AgIO3 (space group Pnma) by HSE => calculated Eg (direct) 3.55 eV; vs measured: AgIO3 (Pca21): band gap = 3.4 eV (approximate value)
Ca₂CoO₄ (space group P2₁/c, no. 14) by r2SCAN+U => ΔHf -2.3 eV per atom
CoNi₂Se₄ (space group Fd3̄m, no. 227) by r²SCAN => crystallographic density Dx 6.44 g/cm³, decomposition energy ΔEd (compound minus competing phases) 24 meV atom⁻¹, cohesion energy 3.80 eV per atom, electronic density of states at the Fermi level N(EF) 0.39 per eV per atom
marcasite FeTe2 (space group Pnnm), no spin by r²SCAN => ΔHf -0.1 eV per atom; vs measured: FeTe2 (ε, Pnnm): formation enthalpy = -17.3 kcal/mol (298 K)
AgFSrTe (space group P4/nmm, no. 129) by r2SCANh => mean atomic volume 23 Å^3/atom
Rb2Mo4O13 (space group C2/m) by r²SCAN => net magnetic moment μ 0.0 μ_B/atom
CrF₆Mn₂ (space group P1̄, no. 2) by r2SCAN+rVV10 => maximum on-site magnetic moment 4.17 Bohr magnetons, magnetisation μ0M 0.00 T, FM stabilisation energy against the most favourable competing order -19 meV per magnetic atom
gamma′-Fe₃NNi, double counting: fixed, kelvin: 600 by PBEsol+DMFT at 600 K with a fixed double counting, paramagnetic => paramagnetic DMFT band gap 0.0 eV, m*/m_DFT from DMFT 3.6, Sommerfeld coefficient γ per formula unit from DMFT 102.6 mJ/(mol K²), maximum persistent local moment μ_loc (one Cartesian component, paramagnetic DMFT) 1.7 Bohr magnetons, maximum instantaneous local moment along a single axis (DMFT) 2.31 Bohr magnetons
RbBeF3 (space group P212121) by GGA-PBE => crystallographic density Dx 2.87 g/cm³, decomposition energy ΔEd (compound minus competing phases) -12 meV atom⁻¹, cohesion energy 4.74 eV per atom
AuS₂Tl (space group P4/mbm, no. 127) by r²SCAN => crystallographic density Dx 7.67 g/cm³, decomposition energy ΔEd (compound minus competing phases) 15 meV atom⁻¹, cohesion energy 3.08 eV per atom
BaHgSn (space group P6₃/mmc, no. 194) by r²SCAN => elastic shear modulus 25 GPa, Young's modulus 61 GPa
Na2FeO4 (space group Fd-3m) by r2SCAN+U => calculated band gap 1.6 eV